Computed values

InAs (indium arsenide) (P3m1), Te-on-As substitution ($\mathrm{Te_{As}}$), 1 in 18 by PBEsol -> unit cell dimension a 4.351 angstrom, lattice parameter c 7.036 angstrom, avg. dopant–NN distance (4 neighbors) 2.885 angstrom, volumetric strain based on volume per atom 1.998 %
TiSnS4 (P-3m1), under -1.2% of biaxial strain in the (0001) plane by PBE+D3(BJ) -> unit cell dimension a 3.488 angstrom, lattice parameter c 11.45 angstrom
WTe2, sheet by PBEsol -> unit cell dimension a 3.429 angstrom, length of lattice vector b 6.239 angstrom, geometric thickness (center to center of the outermost atoms) 4.158 angstrom
BaZrO$_3$ (barium zirconate) (I4/mcm) by PBE -> unit cell dimension a 5.971 angstrom, lattice parameter c 8.463 angstrom
Cu2Al3 (Immm) by PBEsol -> unit cell dimension a 2.732 angstrom, length of lattice vector b 3.623 angstrom, lattice parameter c 13.96 angstrom
Ni-Al compound NiAl$_2$ (Immm) by PBE -> unit cell dimension a 3.108 angstrom, length of lattice vector b 3.263 angstrom, lattice parameter c 7.994 angstrom, D$_{calc}$ 4.614 g/cm3, mean NN distance 2.551 angstrom, smallest interatomic separation 2.534 angstrom
GeSi$_3$ (Fmm2) by PBEsol -> unit cell dimension a 3.884 angstrom, length of lattice vector b 9.455 angstrom, lattice parameter c 9.564 angstrom
magnesium zinc oxide (Mg$_2$Zn$_3$O$_5$) (Imm2), Al-on-Zn substitution ($\mathrm{Al_{Zn}}$) (site 2 of 2), 1 in 9 by PBEsol -> unit cell dimension a 3.235 angstrom, length of lattice vector b 16.12 angstrom, lattice parameter c 4.548 angstrom, avg. dopant–NN distance (4 neighbors) 1.804 angstrom, volumetric strain based on volume per atom 0.001 %